Simulation summary

## a-In–Ga–Zn–O with cation ratio In:Ga:Zn = 4:1:1, O atom (bonded to 2 In and 2 Ga at 1.84 to 2.48 Å), quenched, defect-free, sample ID 7
r2SCAN results
remark: such values missed their lab check; a learned potential made the glass
C_Q(¹⁷O): -3.80 MHz
quadrupolar asymmetry: 0.50

## Σ3 (111) symmetric tilt grain boundary about the [1-10] axis in CsCl-type NiAl, with W substituting for Al, areal solute density 1.76 atoms/nm²
r2SCAN results
min. W-Ni interatomic distance, d_min: 2.57 Å
min. W-Al interatomic distance, d_min: 2.94 Å
tungsten solute charge by Bader partitioning: 0.54 e
GB expansion along the plane normal, referenced to the clean GB: 0.03 Å